Computed values

LuOs3B2 (P6/mmm) was studied in DFT-r2SCAN, where its density of states within about 0.4 eV of the Fermi level equals 0.552 states/eV per atom.